{"compound": "cubic SrTiO3(110) on top of orthorhombic CaBr2(010)", "method": "r2SCAN+rVV10 with HSE06 band edges", "VBO (SrTiO3 relative to CaBr2) [eV]": -0.284, "CBO (SrTiO3 relative to CaBr2) [eV]": -2.83}
{"compound": "tetragonal AgAlSe2(101) grown on tetragonal CuInSe2(101)", "method": "r2SCAN+rVV10", "W_sep [J/m^2]": 1.13, "minimum distance across the interface d_min [Å]": 2.40, "interface dipole potential step ΔV [eV]": 0.101}
{"compound": "tetragonal InGaP2(100) [zincblende (110)] on top of tetragonal InGaAs2(100) [zincblende (110)]", "method": "r2SCAN+rVV10 with HSE06 band edges", "VBO (InGaP2 relative to InGaAs2) [eV]": -0.546, "CBO (InGaP2 relative to InGaAs2) [eV]": 0.675}
{"compound": "cubic LaZn(110) grown on monoclinic Zn2V2O7(110)", "method": "r2SCAN+rVV10", "minimum distance across the interface d_min [Å]": 2.00, "interface dipole potential step ΔV [eV]": -2.00}
{"compound": "tetragonal Ba2HfS4(001) on top of cubic BaS(100)", "method": "r2SCAN+rVV10 with HSE06 band edges", "VBO (Ba2HfS4 relative to BaS) [eV]": 0.151, "CBO (Ba2HfS4 relative to BaS) [eV]": -1.29}
{"compound": "P6/mmm HfB2(10-11) on P63/mmc AlTi4N3(0001)", "method": "r2SCAN+rVV10", "W_sep [J/m^2]": 4.38, "minimum distance across the interface d_min [Å]": 2.18, "Φ(HfB2) − Φ(AlTi4N3) [eV]": -0.527}
{"compound": "cubic ZrC(100)/cubic LiI(100) interface", "method": "r2SCAN+rVV10 with HSE06 band edges", "remark": "this method failed a lab check: a barrier's change between two metals on one substrate", "n-SBH [eV]": 3.25, "p-SBH [eV]": 1.72}
{"compound": "trigonal BiPO4(10-10) grown on tetragonal BPO4(100)", "method": "r2SCAN+rVV10", "minimum distance across the interface d_min [Å]": 1.42}